Calculated properties

- beta-silicon nitride (space group P63/m, No. 176), magnesium atom occupying a silicon lattice site, charge 0, spin 1, about Cs symmetry, nucleus: N with 2 Si at 1.73 Å and 1 Mg at 2.02 Å, 3.09 Å from the atom with the most spin: DD-PBE0 on HSE06 geometries isotropic ¹⁴N hyperfine coupling a 10.3 MHz, axial ¹⁴N hyperfine coupling b (A∥ = a + 2b) 17.0 MHz, quadrupole coupling eQVzz/h of ¹⁴N 4.55 MHz, net spin on the atom (in its Voronoi cell) 0.715 electrons